Task: estimate the r2SCAN ΔSCF result for an In atom (with a share of the trapped electrons; neighbours O at 2.14, 2.18, 2.30 and 2.32 Å; nearest metal Ga at 2.61 Å; 1.52 Å from the defect) at an O vacancy holding one H (charge -1; as H on metal; the missing O was bonded to 1 In, 1 Ga and 1 Zn; nearest metals In at 1.5 Å, Ga at 1.6 Å, Ga at 2.6 Å, Ga at 3.5 Å and Ga at 3.6 Å) in non-crystalline InGaZnO4 (remark: not checked against measurements; a learned potential made the glass; the structure isn't a minimum in HSE06; metals trap two of the electrons, and in HSE06 such forms are almost never as stable as charge +1; without the cell's charged background, about 0.2 eV higher per unit of positive charge).
Answer: core-level In 3d binding-energy shift (relative to its element's mean in the defect-free film) -0.48 eV